DFT-HSE06 run on wurtzite GaN, Al_Ga–Mn_Ga, charge 0, spin 2, about Cs symmetry, nucleus: Ga with 4 N at 1.94 to 1.98 Å, 3.16 Å from the atom with the most spin finished: ⁶⁹Ga nuclear quadrupole coupling eQV_zz/h = 7.55 MHz, asymmetry parameter η = 0.66, net unpaired spin inside the atomic Voronoi polyhedron = 0.003 electrons, s-orbital spin population in the atom's PAW sphere = 0.002 electrons, p-projected spin magnetization within the atom's PAW sphere = 0.002 electrons, d-projected spin magnetization within the atom's PAW sphere = -0.001 electrons